Calculated properties

We ran r2SCAN with hybrid band edges on a-BTmO3 on a GaN substrate (remark: a learned potential made the glass; this method failed a lab check: barrier for electrons; 4f levels left out) and found that its conduction band offset (CBO, the insulator relative to the semiconductor) is 3.102 eV. When the CdS0.5Se0.5/MgSe heterojunction on MgSe(001) is calculated with HSE06 + spin-orbit coupling, the ΔE_c (second layer relative to the first layer) is 1.263 eV, the ΔE_v (first layer relative to the second layer) is 0.590 eV, the theoretical band gap of the first layer is 1.672 eV and the theoretical band gap of the second layer is 3.524 eV.